Crystal; Space group; Case; Theory; Computed bandgap energy [eV]
KNaGdTaO₅; P4/nmm; (100) surface, 8.5 Å thick film; HSE06; 4.03